We ran PBEsol on LaKO<sub>2</sub> (P6<sub>3</sub>/mmc) and found that its calculated energy band gap is 3.77 eV.

When GaPOSe<sub>3</sub> (P1) is calculated with MACE-MPA-0 (machine-learned potential), the E<sub>f</sub> is -0.71 eV atom⁻¹.

We ran HSE06 on AlZnPdRh (P4mm) (P = 6 GPa) and found that its electronic density of states near the Fermi level (within about 0.2 eV) is 0.204 states/eV per atom and its average electron speed at the Fermi level is 8.296 10⁵ m/s.

When ZnPtCoZr (F-43m) (lattice parameters set to ZrCoNiZn values) is calculated with PBEsol+SOC, the net magnetization is 0.20 μ_B/atom.

We ran LDA on HfSi2GeS8 (Cmm2) (remark: doubtful: it includes the strain energy of another functional's geometry) and found that its E<sub>f</sub> is -0.71 eV atom⁻¹.

When GeSb<sub>2</sub>Se<sub>2</sub>Te<sub>2</sub> (R-3m) (-2% (10-10) biaxial strain) is calculated with PET-OMat-S (machine-learned potential) (remark: without LO-TO splitting), the highest-frequency Γ mode without LO–TO splitting is 173 cm^-1.

When Ca<sub>2</sub>KRbAs<sub>2</sub> (P4mm) is calculated with TPSSh, the atomic volume is 34.8 Å3/atom.

We ran HSE06 on LaAsS<sub>2</sub> (Cm) and found that its calculated energy band gap is 1.32 eV.

When Ga<sub>3</sub>AlN<sub>2</sub>P<sub>2</sub> (P3m1) is calculated with HSE06, the atomic volume is 15.6 Å3/atom.

We ran LDA on Pt<sub>5</sub>CdSb (P4/mmm) and found that its E<sub>f</sub> is -0.17 eV atom⁻¹.

We ran r2SCAN+SOC on SnPtMg<sub>2</sub> (P4/mmm) (remark: doubtful) and found that its average electron speed at the Fermi level is 7.979 10⁵ m/s.

We ran HSE06 on Ni<sub>2</sub>PdPtSi<sub>2</sub> (P3m1) and found that its electronic density of states near the Fermi level (within about 0.2 eV) is 0.279 states/eV per atom.